| formula | case | theory | remark | energy of mixing from C and Si as such sheets [meV/atom] |
|---|---|---|---|---|
| Si5C3 | isolated sheet | PBEsol | doubtful: the cell and its end members may not have kept one structure | 240.1 |
| Si3C5 | isolated sheet | PBEsol | doubtful: the cell and its end members may not have kept one structure | 281.1 |